Calculated properties

formula; system; theory; d_min(V–Si), q = -1 [angstrom]; V dopant offset from the lattice site at q = -1 [angstrom]
zinc-blende GeSi; vanadium incorporated on the Ge sublattice; r2SCAN meta-GGA; 2.41; 0.11